Formula & Symmetry & Case & experimental value & Theory & Remark & Result \\
\hline
beta-Ge3N4 & P63/m & - & Ge3N4 (phase not stated): formation enthalpy -61.9 kJ/mol (298 K) & PET-OMAD-S (machine-learned potential) & - & formation energy from the elements -0.20 eV atom⁻¹ \\
PtZnGe$_{2}$ & Pnnm, #58 & - & - & PBEsol & - & density of states within about 0.2 eV of the Fermi energy 0.334 states/eV per atom \\
anatase titanium dioxide & I4$_{1}$/amd, #141 & +3% (001) biaxial strain, out-of-plane dimension fixed & - & Buckingham (force field) & - & lowest zone-center optical phonon frequency (negative if imaginary) 224.5 cm^-1 \\
Cd$_{7}$S$_{3}$Se$_{2}$Te$_{2}$ & Imm2, #44 & -1% isotropic strain within the (010) plane & - & SevenNet-l3i5 (machine-learned potential) & - & elastic strain energy 1.235 meV atom⁻¹; mean in-plane stress (negative in compression) -0.662 GPa \\
zirconium germanate & P2$_{1}$, #4 & - & - & r²SCAN & doubtful & hole eff. mass (directional harmonic avg.) 2.570 m_0 \\
Ge8SSe7 & Pm & +1.5% biaxial strain in the (001) plane & - & PBE & - & average electron effective mass 0.26 m_0 \\
Al$_{4}$Se$_{3}$S & P3m1, #156 & - & - & MACE-MPA-0+D3(BJ) (machine-learned potential) & without LO-TO splitting & top zone-centre optical mode 430 cm^-1 \\
GeBiSb$_{3}$S$_{7}$ & P3m1, #156 & - & - & LDA & - & formation energy from the elements -0.36 eV atom⁻¹ \\
HfMn$_{3}$Fe$_{3}$SiGe$_{5}$ & P2, #3 & +1.6% (100) biaxial strain, out-of-plane dimension fixed & - & MACE-MPA-0 (machine-learned potential) & - & elastic strain energy 6.785 meV atom⁻¹; mean in-plane stress (negative in compression) 4.732 GPa \\
PtNi$_{3}$Si$_{4}$ & Pm, #6 & - & - & PBEsol & - & shortest Ni–neighbor distance in the first coordination shell 2.241 Å; longest Ni–X distance (X = first-shell neighbor) 2.756 Å \\
L12 Pd$_{3}$Fe & - & +2.4% isotropic strain within the (001) plane & unstrained Pd3Fe (Cu3Au type, Pm-3m): ordered moment 2.72 μB (for Fe, ordered state) & PBE & - & density of states within about 0.2 eV of the Fermi energy 0.865 states/eV per atom; mean Fermi velocity ⟨v$_{F}$⟩ 3.114 10⁵ m/s; spin polarisation of the electronic states near the Fermi level -46.27 %; largest local spin magnetic moment μ$_{spin}$ 3.318 μB \\
orthorhombic YBa$_{2}$Cu$_{3}$O$_{7}$ & - & +1% strain applied along the [100] axis & - & MACE-MPA-0 (machine-learned potential) & - & elastic strain energy 0.634 meV atom⁻¹; uniaxial stress σ (positive in tension) 1.455 GPa \\
Sn6GeSi9 & R3m & - & - & PBE & - & volume 26.1 Å³/atom \\
WMoN$_{2}$ & Imm2, #44 & +2% strain applied along the [100] axis & - & r²SCAN & - & unit cell dimension a 2.920 Å; length of lattice vector b 5.709 Å; unit cell dimension c 4.941 Å; theoretical density 12.41 g/cm³; ⟨d$_{NN}$⟩ 2.164 Å; shortest Mo–neighbor distance in the first coordination shell 2.159 Å \\
platinum & Fm$\bar{3}$m, #225 & - & bulk modulus 275.3 GPa & rev-vdW-DF2 & - & B$_{0}$ 265 GPa \\
TiMoN2 & P-6 & +1.6% biaxial strain in the (0001) plane, other dimensions held & - & PBEsol & - & density of states within about 0.4 eV of the Fermi energy 0.306 states/eV per atom; elastic strain energy 11.05 meV atom⁻¹; mean in-plane stress (negative in compression) 10.71 GPa \\